First-principles data

When bulk SiGe (F-43m) in which Al substitutes for 6.25% of the Si (N_Al = 1.5×10²¹ cm⁻³) (non-SOC calculation, ordered alloy host at its undoped r2SCAN lattice constants, periodic neutral impurity array) is calculated with r2SCAN (remark: not checked against measurements), the Fermi energy below the valence band edge for jellium doping of the pure host to the same hole density is 0.448 eV.